At the LAK with a full core hole on r2SCAN geometries level, an O atom (of a hydroxyl; neighbours Zn at 1.99 Å (which has 4 O), Zn at 2.01 Å (4 O), Zn at 2.03 Å (5 O); H at 0.985 Å; 0.99 Å from the defect) at interstitial H (charge +1; as a hydroxyl; nearest metals Zn at 2.4 Å, Zn at 2.4 Å, Zn at 2.4 Å, Ga at 2.6 Å and Zn at 2.8 Å) in amorphous gallium-zinc oxide (1:2 Ga:Zn) (spectral broadening 1 eV, measured ZnO peak used as the energy calibration standard) (remark: such values missed their lab check; a learned potential made the glass; includes a lasting rearrangement of the glass) shows a X-ray absorption onset E_onset at the O K edge (0.25 Mb criterion) of 533.96 eV, an O K-edge XAS centroid (528–548 eV) of 539.86 eV and an energy of the sole O K-edge XANES peak of 536.7 eV.

According to r2SCAN with half a core hole, an O atom (neighbours Ga at 1.90 Å (which has 4 O), Zn at 1.96 Å (5 O), In at 2.07 Å (4 O); 2.66 Å from the defect) at an O vacancy (charge 0; the missing O was bonded to 4 In; nearest metals In at 2.0 Å, In at 2.1 Å, In at 2.5 Å, In at 2.5 Å and Ga at 3.5 Å) in amorphous InGaZnO4 of low density (5.53 g/cm³) (1 eV broadening, energy scale calibrated to ZnO's measured peak) (remark: such values missed their lab check; a learned potential made the glass) has a X-ray absorption onset E_onset at the O K edge (0.25 Mb criterion) of 531.22 eV, an O K-edge XAS centroid (528–548 eV) of 538.51 eV, an O K-edge NEXAFS peak position (1st of 3) of 534.7 eV, an energy position of oxygen K-edge XANES peak 2 of 3 of 537.3 eV and an energy of the 3rd of 3 absorption maxima at the oxygen K edge of 546.4 eV.

According to LAK with a full core hole on r2SCAN geometries, the mean spectrum of 8 random O atoms in a-In–Ga–Zn–O with cation ratio In:Ga:Zn = 1:2:1 (no defects, quench #6, broadening = 1 eV, energy calibrated to expt. ZnO peak) (remark: such values missed their lab check; a learned potential made the glass) has a X-ray absorption onset E_onset at the O K edge (0.25 Mb criterion) of 531.89 eV, an O K-edge XAS centroid (528–548 eV) of 538.49 eV and an energy of the sole O K-edge XANES peak of 534.5 eV.

At the LAK with a full core hole on r2SCAN geometries level, an O atom (neighbours Ga at 1.92 Å (which has 4 O), In at 2.19 Å (6 O), In at 2.21 Å (5 O), In at 2.43 Å (6 O); 2.69 Å from the defect) at an O vacancy (charge +2; the missing O was bonded to 3 In and 1 Zn; nearest metals In at 2.2 Å, Zn at 2.4 Å, In at 2.4 Å, In at 2.5 Å and Zn at 2.8 Å) in a-In–Ga–Zn–O with cation ratio In:Ga:Zn = 2:1:3 (spectral broadening 1 eV, measured ZnO peak used as the energy calibration standard) (remark: such values missed their lab check; a learned potential made the glass) shows a X-ray absorption onset E_onset at the O K edge (0.25 Mb criterion) of 531.97 eV, an O K-edge XAS centroid (528–548 eV) of 538.12 eV, an O K-edge NEXAFS peak position (1st of 2) of 533.8 eV and an energy position of oxygen K-edge XANES peak 2 of 2 of 538.5 eV.

According to r2SCAN with half a core hole, an O atom (neighbours Ga at 1.90 Å (which has 4 O), Ga at 1.99 Å (4 O), In at 2.26 Å (6 O), In at 2.41 Å (6 O)) in a-In–Ga–Zn–O with cation ratio In:Ga:Zn = 3:2:1 (no defects, quench #3, broadening = 1 eV, energy calibrated to expt. ZnO peak) (remark: such values missed their lab check; a learned potential made the glass) has a X-ray absorption onset E_onset at the O K edge (0.25 Mb criterion) of 532.40 eV, an O K-edge XAS centroid (528–548 eV) of 538.37 eV, an O K-edge NEXAFS peak position (1st of 2) of 534.4 eV and an energy position of oxygen K-edge XANES peak 2 of 2 of 537.0 eV.

According to r2SCAN with a full core hole, an O atom (neighbours Zn at 1.94 Å (which has 4 O), In at 2.17 Å (5 O), In at 2.23 Å (6 O), In at 2.29 Å (6 O)) in a-In–Ga–Zn–O with cation ratio In:Ga:Zn = 2:2:1 (no defects, quench #1, broadening = 1 eV, energy calibrated to expt. ZnO peak) (remark: such values missed their lab check; a learned potential made the glass) has a X-ray absorption onset E_onset at the O K edge (0.25 Mb criterion) of 531.41 eV, an O K-edge XAS centroid (528–548 eV) of 538.33 eV, an O K-edge NEXAFS peak position (1st of 3) of 532.8 eV, an energy position of oxygen K-edge XANES peak 2 of 3 of 538.2 eV and an energy of the 3rd of 3 absorption maxima at the oxygen K edge of 540.2 eV.

At the r2SCAN with half a core hole level, an O atom (neighbours Ga at 1.89 Å (which has 4 O), Ga at 1.90 Å (4 O), Ga at 2.00 Å (5 O)) in amorphous gallium-zinc oxide (2:1 Ga:Zn) (no defects, quench #7, broadening = 1 eV, energy calibrated to expt. ZnO peak) (remark: such values missed their lab check; a learned potential made the glass) shows a X-ray absorption onset E_onset at the O K edge (0.25 Mb criterion) of 532.81 eV, an O K-edge XAS centroid (528–548 eV) of 538.99 eV, an O K-edge NEXAFS peak position (1st of 3) of 534.3 eV, an energy position of oxygen K-edge XANES peak 2 of 3 of 537.5 eV and an energy of the 3rd of 3 absorption maxima at the oxygen K edge of 540.2 eV.

At the r2SCAN with a full core hole level, an O atom (neighbours Ga at 1.85 Å (which has 4 O), Zn at 1.97 Å (4 O), Ga at 2.09 Å (5 O), In at 2.21 Å (5 O)) in amorphous In-Ga-Zn oxide (In:Ga:Zn = 1:4:1) (defect-free, quenched sample 5, 1 eV broadening, energy scale calibrated to ZnO's measured peak) (remark: such values missed their lab check; a learned potential made the glass) shows a X-ray absorption onset E_onset at the O K edge (0.25 Mb criterion) of 532.80 eV, an O K-edge XAS centroid (528–548 eV) of 538.76 eV, an O K-edge NEXAFS peak position (1st of 3) of 535.2 eV, an energy position of oxygen K-edge XANES peak 2 of 3 of 539.8 eV and an energy of the 3rd of 3 absorption maxima at the oxygen K edge of 546.1 eV.

At the r2SCAN with a full core hole level, an O atom (neighbours Ga at 1.85 Å (which has 4 O), In at 2.12 Å (5 O), In at 2.14 Å (7 O)) in amorphous indium-gallium oxide (3:1 In:Ga) (no defects, quench #5, broadening = 1 eV, energy calibrated to expt. ZnO peak) (remark: such values missed their lab check; a learned potential made the glass) shows a X-ray absorption onset E_onset at the O K edge (0.25 Mb criterion) of 531.96 eV, an O K-edge XAS centroid (528–548 eV) of 538.58 eV, an O K-edge NEXAFS peak position (1st of 3) of 533.5 eV, an energy position of oxygen K-edge XANES peak 2 of 3 of 536.4 eV and an energy of the 3rd of 3 absorption maxima at the oxygen K edge of 540.4 eV.

According to r2SCAN with half a core hole, an O atom (neighbours In at 2.08 Å (which has 5 O), In at 2.23 Å (6 O), In at 2.24 Å (5 O), In at 2.28 Å (6 O)) in amorphous indium-zinc oxide (2:1 In:Zn) (no defects, quench #3, broadening = 1 eV, energy calibrated to expt. ZnO peak) (remark: such values missed their lab check; a learned potential made the glass) has a X-ray absorption onset E_onset at the O K edge (0.25 Mb criterion) of 531.13 eV, an O K-edge XAS centroid (528–548 eV) of 538.51 eV, an O K-edge NEXAFS peak position (1st of 4) of 533.1 eV, an energy position of oxygen K-edge XANES peak 2 of 4 of 536.3 eV, an energy of the 3rd of 4 absorption maxima at the oxygen K edge of 540.4 eV and a location of the 4th of 4 maxima in the O K-edge absorption cross-section of 544.2 eV.

According to LAK with a full core hole on r2SCAN geometries, an O atom (neighbours Zn at 1.95 Å (which has 4 O), Zn at 1.96 Å (4 O), Zn at 2.01 Å (4 O), In at 2.28 Å (7 O)) in amorphous indium-zinc oxide (1:2 In:Zn) (no defects, quench #3, broadening = 1 eV, energy calibrated to expt. ZnO peak) (remark: such values missed their lab check; a learned potential made the glass) has a X-ray absorption onset E_onset at the O K edge (0.25 Mb criterion) of 531.70 eV, an O K-edge XAS centroid (528–548 eV) of 538.46 eV, an O K-edge NEXAFS peak position (1st of 3) of 533.9 eV, an energy position of oxygen K-edge XANES peak 2 of 3 of 538.0 eV and an energy of the 3rd of 3 absorption maxima at the oxygen K edge of 543.8 eV.

According to r2SCAN with half a core hole, an O atom (neighbours Zn at 1.92 Å (which has 4 O), Zn at 1.94 Å (5 O), In at 2.12 Å (5 O), In at 2.23 Å (6 O)) in amorphous In-Zn oxide (In:Zn = 1:3) (defect-free, quenched sample 7, 1 eV broadening, energy scale calibrated to ZnO's measured peak) (remark: such values missed their lab check; a learned potential made the glass) has a X-ray absorption onset E_onset at the O K edge (0.25 Mb criterion) of 531.89 eV, an O K-edge XAS centroid (528–548 eV) of 538.89 eV, an O K-edge NEXAFS peak position (1st of 2) of 534.9 eV and an energy position of oxygen K-edge XANES peak 2 of 2 of 537.9 eV.

At the r2SCAN with half a core hole level, the O atom (of those within 4 Å) whose 1s level changes most at an O vacancy (charge 0) in amorphous indium-zinc oxide (1:1 In:Zn) (remark: such values missed their lab check; a learned potential made the glass; some sites may ionize in a larger cell; some sites aren't minima in HSE06; some sites include a lasting rearrangement of the glass) shows an O K-edge absorption onset averaged over the 7 sites bonded to 1 In and 3 Zn (0.25 Mb threshold, 1 eV broadening, calibrated to the measured ZnO peak) of 531.56 eV, an O K-edge XAS centroid (528–548 eV, 1 eV broadening, calibrated to the measured ZnO peak, averaged over 25 sites) of 538.44 eV, a centroid energy E_c of the O K-edge X-ray absorption spectrum (integration window 528–548 eV, 1 eV broadening, measured ZnO peak as energy calibrant, smallest value for 25 sites) of 537.98 eV, a highest of 25 site-resolved oxygen K-edge absorption centroids (taken from 528 to 548 eV, spectra broadened by 1 eV and calibrated to the experimental ZnO peak) of 538.97 eV, a 1σ of the O K-edge XANES centroid (N = 25 sites) of 0.27 eV and an O K-edge XAS centroid (528–548 eV, 1 eV broadening, calibrated to the measured ZnO peak), averaged over the 10 sites bonded to 2 In and 2 Zn of 538.34 eV.

According to r2SCAN with a full core hole, an O atom (neighbours Ga at 1.90 Å (which has 4 O), Zn at 1.96 Å (4 O), Zn at 2.02 Å (4 O), In at 2.42 Å (5 O)) in a-In–Ga–Zn–O with cation ratio In:Ga:Zn = 2:1:2 (no defects, quench #7, broadening = 1 eV, energy calibrated to expt. ZnO peak) (remark: such values missed their lab check; a learned potential made the glass) has a X-ray absorption onset E_onset at the O K edge (0.25 Mb criterion) of 532.13 eV, an O K-edge XAS centroid (528–548 eV) of 538.56 eV, an O K-edge NEXAFS peak position (1st of 3) of 534.3 eV, an energy position of oxygen K-edge XANES peak 2 of 3 of 537.8 eV and an energy of the 3rd of 3 absorption maxima at the oxygen K edge of 545.0 eV.

According to r2SCAN with half a core hole, an O atom (neighbours In at 2.09 Å (which has 5 O), In at 2.11 Å (6 O), In at 2.15 Å (6 O)) in amorphous indium-zinc oxide (5:1 In:Zn) (no defects, quench #4, broadening = 1 eV, energy calibrated to expt. ZnO peak) (remark: such values missed their lab check; a learned potential made the glass) has a X-ray absorption onset E_onset at the O K edge (0.25 Mb criterion) of 530.63 eV, an O K-edge XAS centroid (528–548 eV) of 538.32 eV, an O K-edge NEXAFS peak position (1st of 2) of 533.5 eV and an energy position of oxygen K-edge XANES peak 2 of 2 of 539.7 eV.

According to r2SCAN with half a core hole, an O atom (neighbours Zn at 2.00 Å (which has 4 O), Ga at 2.05 Å (5 O), In at 2.15 Å (6 O), In at 2.32 Å (6 O)) in a-In–Ga–Zn–O with cation ratio In:Ga:Zn = 2:3:1 (no defects, quench #2, broadening = 1 eV, energy calibrated to expt. ZnO peak) (remark: such values missed their lab check; a learned potential made the glass) has a X-ray absorption onset E_onset at the O K edge (0.25 Mb criterion) of 532.12 eV, an O K-edge XAS centroid (528–548 eV) of 538.37 eV, an O K-edge NEXAFS peak position (1st of 3) of 534.8 eV, an energy position of oxygen K-edge XANES peak 2 of 3 of 539.5 eV and an energy of the 3rd of 3 absorption maxima at the oxygen K edge of 546.7 eV.

According to LAK with a full core hole on r2SCAN geometries, an O atom (neighbours In at 2.16 Å (which has 6 O), In at 2.17 Å (6 O), In at 2.29 Å (6 O), In at 2.32 Å (6 O), In at 2.53 Å (6 O)) in amorphous In2O3 (defect-free, quenched sample 5, 1 eV broadening, energy scale calibrated to ZnO's measured peak) (remark: such values missed their lab check; a learned potential made the glass) has a X-ray absorption onset E_onset at the O K edge (0.25 Mb criterion) of 531.64 eV, an O K-edge XAS centroid (528–548 eV) of 538.28 eV, an O K-edge NEXAFS peak position (1st of 2) of 533.7 eV and an energy position of oxygen K-edge XANES peak 2 of 2 of 539.0 eV.

According to LAK with a full core hole on r2SCAN geometries, an O atom (neighbours Ga at 1.86 Å (which has 4 O), Ga at 1.86 Å (4 O), Ga at 1.90 Å (4 O)) in amorphous gallium-zinc oxide (5:1 Ga:Zn) (no defects, quench #7, broadening = 1 eV, energy calibrated to expt. ZnO peak) (remark: such values missed their lab check; a learned potential made the glass) has a X-ray absorption onset E_onset at the O K edge (0.25 Mb criterion) of 533.19 eV, an O K-edge XAS centroid (528–548 eV) of 538.75 eV and an energy of the sole O K-edge XANES peak of 537.4 eV.

According to r2SCAN with a full core hole, an O atom (neighbours Ga at 1.84 Å (which has 4 O), Zn at 2.00 Å (4 O), In at 2.25 Å (6 O)) in amorphous In-Ga-Zn oxide (In:Ga:Zn = 3:1:2) (defect-free, quenched sample 5, 1 eV broadening, energy scale calibrated to ZnO's measured peak) (remark: such values missed their lab check; a learned potential made the glass) has a X-ray absorption onset E_onset at the O K edge (0.25 Mb criterion) of 531.92 eV, an O K-edge XAS centroid (528–548 eV) of 538.33 eV, an O K-edge NEXAFS peak position (1st of 2) of 533.9 eV and an energy position of oxygen K-edge XANES peak 2 of 2 of 541.4 eV.

At the r2SCAN with half a core hole level, an O atom (neighbours Ga at 1.83 Å (which has 4 O), In at 2.07 Å (5 O), In at 2.18 Å (6 O)) in amorphous In-Ga-Zn oxide (In:Ga:Zn = 5:1:3) (defect-free, quenched sample 5, 1 eV broadening, energy scale calibrated to ZnO's measured peak) (remark: such values missed their lab check; a learned potential made the glass) shows a X-ray absorption onset E_onset at the O K edge (0.25 Mb criterion) of 532.22 eV, an O K-edge XAS centroid (528–548 eV) of 538.43 eV, an O K-edge NEXAFS peak position (1st of 2) of 534.5 eV and an energy position of oxygen K-edge XANES peak 2 of 2 of 537.3 eV.

According to r2SCAN with a full core hole, an O atom (neighbours Ga at 1.86 Å (which has 4 O), In at 2.12 Å (5 O), In at 2.14 Å (5 O); 2.19 Å from the defect) at an O vacancy (charge +2; the missing O was bonded to 1 In and 2 Ga; nearest metals Ga at 1.8 Å, Ga at 2.3 Å, In at 2.5 Å, In at 3.1 Å and In at 3.4 Å) in amorphous indium-gallium oxide (1:1 In:Ga) (spectral broadening 1 eV, measured ZnO peak used as the energy calibration standard) (remark: such values missed their lab check; a learned potential made the glass) has a X-ray absorption onset E_onset at the O K edge (0.25 Mb criterion) of 531.92 eV, an O K-edge XAS centroid (528–548 eV) of 538.39 eV, an O K-edge NEXAFS peak position (1st of 2) of 533.4 eV and an energy position of oxygen K-edge XANES peak 2 of 2 of 545.2 eV.

According to r2SCAN with a full core hole, an O atom (of a hydroxyl; neighbours Zn at 1.99 Å (which has 4 O), Zn at 2.04 Å (4 O), Zn at 2.07 Å (5 O); H at 0.999 Å; 1.0 Å from the defect) at interstitial H (charge +1; as a hydroxyl; nearest metals Zn at 2.3 Å, Zn at 2.4 Å, Zn at 2.6 Å, Zn at 2.7 Å and Zn at 2.8 Å) in amorphous indium-zinc oxide (1:5 In:Zn) (spectral broadening 1 eV, measured ZnO peak used as the energy calibration standard) (remark: such values missed their lab check; a learned potential made the glass; includes a lasting rearrangement of the glass) has a X-ray absorption onset E_onset at the O K edge (0.25 Mb criterion) of 533.67 eV, an O K-edge XAS centroid (528–548 eV) of 540.04 eV, an O K-edge NEXAFS peak position (1st of 4) of 535.9 eV, an energy position of oxygen K-edge XANES peak 2 of 4 of 539.9 eV, an energy of the 3rd of 4 absorption maxima at the oxygen K edge of 542.7 eV and a location of the 4th of 4 maxima in the O K-edge absorption cross-section of 546.9 eV.

According to r2SCAN with a full core hole, an O atom (neighbours Ga at 1.98 Å (which has 6 O), In at 2.10 Å (6 O), In at 2.14 Å (6 O)) in amorphous indium-gallium oxide (2:1 In:Ga) (no defects, quench #2, broadening = 1 eV, energy calibrated to expt. ZnO peak) (remark: such values missed their lab check; a learned potential made the glass) has a X-ray absorption onset E_onset at the O K edge (0.25 Mb criterion) of 531.05 eV, an O K-edge XAS centroid (528–548 eV) of 538.40 eV, an O K-edge NEXAFS peak position (1st of 4) of 533.6 eV, an energy position of oxygen K-edge XANES peak 2 of 4 of 537.4 eV, an energy of the 3rd of 4 absorption maxima at the oxygen K edge of 540.0 eV and a location of the 4th of 4 maxima in the O K-edge absorption cross-section of 545.7 eV.

According to r2SCAN with a full core hole, an O atom (neighbours Ga at 1.81 Å (which has 4 O), Ga at 2.03 Å (6 O), In at 2.20 Å (5 O)) in amorphous indium-gallium oxide (1:5 In:Ga) (no defects, quench #1, broadening = 1 eV, energy calibrated to expt. ZnO peak) (remark: such values missed their lab check; a learned potential made the glass) has a X-ray absorption onset E_onset at the O K edge (0.25 Mb criterion) of 531.94 eV, an O K-edge XAS centroid (528–548 eV) of 538.66 eV, an O K-edge NEXAFS peak position (1st of 3) of 535.0 eV, an energy position of oxygen K-edge XANES peak 2 of 3 of 539.1 eV and an energy of the 3rd of 3 absorption maxima at the oxygen K edge of 543.3 eV.